Within an independent-particle absorption spectrum (r2SCAN+rVV10, shifted to HSE06's gap), In3PO4 (space group P63) is found to have a birefringence at 589 nm of 0.834, a refractive index at 589 nm of 3.15 and a calculated height of the onset of absorption above the band gap of 1.01 eV. 3R-copper indium oxide was studied in an independent-particle absorption spectrum (r2SCAN+rVV10, shifted to HSE06's gap), where its birefringence at 589 nm equals 0.202, its refractive index at 589 nm equals 2.15 and its calculated height of the onset of absorption above the band gap equals 1.41 eV.